Computed values

Ta3Hf2C5 [I4/mmm] (on the lattice of Ta3Ti2C5) was studied in optB88-vdW, where its density of states within about 0.2 eV of the Fermi level equals 0.261 states/eV per atom. Within DFT (PBE), a sheet of Sn2NBr (+0.8% uniaxial strain in its plane, at right angles to a shortest lattice vector) is found to have a lattice constant a of 3.675 Å, a lattice constant b of 4.780 Å, a mean distance to the nearest neighbour of 2.386 Å, a height between the outermost atoms of 8.616 Å, a shortest distance from N to its first shell of neighbours of 2.226 Å and a longest distance from N to its first shell of neighbours of 2.291 Å.